At the PET-OMAD-S (machine-learned potential) level, orthorhombic ZrSi$_{2}$C$_{3}$ (Imm2, no. 44) (-3% uniaxial deformation along [010]) shows a strain energy per atom of 8.544 meV atom⁻¹ and a tension-positive uniaxial stress of -6.157 GPa.